Calculated properties

Crystal & Symmetry & Functional & Result \\
\hline
AlCrCl6 & C2 & r²SCAN+U+rVV10 & electron effective mass me* at 6° to [101] 3.9 m₀; electron m* (∥ b) 9.4 m₀; electron effective mass me* at 7° to [10−1] 30 m₀ \\
Mg2CdO3 & P-3m1 & r²SCAN & electron effective mass in the ab plane 0.35 m₀; me* along c 0.31 m₀ \\
AgCuCdSiS4 & I-4 & r²SCAN & electron effective mass in the ab plane 0.21 m₀; me* along c 0.27 m₀ \\
Na2CdUTe4 & P2/m & r²SCAN+rVV10 & conduction-band effective mass along a 11 m₀; electron m* (∥ b) 21 m₀; effective electron mass along c* 35 m₀ \\